EAM (force field) predicts that Cu4Ag5 [Fmm2, #42] has a bulk modulus of 134 GPa.
r2SCAN+SOC gives a neutral missing tellurium atom (site 3 of 3) in Mo2Ti2S5Te3 [P3m1, #156] (simulation box of 36 atoms) a density of states N(E) averaged over approximately E_F ± 0.4 eV of 0.517 states/eV per atom.
DFT (PBEsol) gives In3FeSc3Ge2(10-10) surface [P-62m, #189] (12.2-Å-thick slab) a surface energy per unit area of 1.19 J/m².
PET-MAD-S 1.6 (machine-learned potential) gives a neutral tin antisite on the sulfur site in SnAg2RaS4 [I222, #23] (32-atom supercell, referenced to the pure elements) a ΔE_f of 3.05 eV.
DFT (PBEsol) predicts that a neutral W vacancy (site 1 of 3) in TaNbW6 [P4/mmm] (32-atom cell) has a density of states N(E) averaged over approximately E_F ± 0.4 eV of 0.597 states/eV per atom.
BLYP predicts that La5BaSb6(010) surface [C2/m, #12] (13.9-Å-thick slab) has a WF of 3.29 eV.
r2SCAN meta-GGA gives the (001) surface of Pt4Sn [Imma] (22.0 Å film) a surface energy per unit area of 1.76 J/m².
r2SCAN meta-GGA predicts that a (0001) film of Zr3In (about 10 Å thick, with Sn for the outermost In) has a density of states N(E) averaged over approximately E_F ± 0.2 eV of 1.206 states/eV per atom.